Calculated properties

S adsorbed on free-standing single-layer 2H-MoS$_2$ | HSE (remark: not checked against measurements) | formation enthalpy of the neutral defect relative to α-S 1.15 eV | neutral defect formation energy (Mo-rich) 2.61 eV | neutral defect formation energy (S-rich) 1.15 eV
V_W vacancy in freestanding 1L-WS$_2$ (2H phase) at biaxial strain ε = +4% (tensile) | rev-vdW-DF2 (remark: not checked against measurements) | formation energy for charge state q = 0, with μ_W from body-centered cubic W 5.74 eV | neutral defect formation energy (W-rich) 5.74 eV | neutral defect formation energy (S-rich) 3.39 eV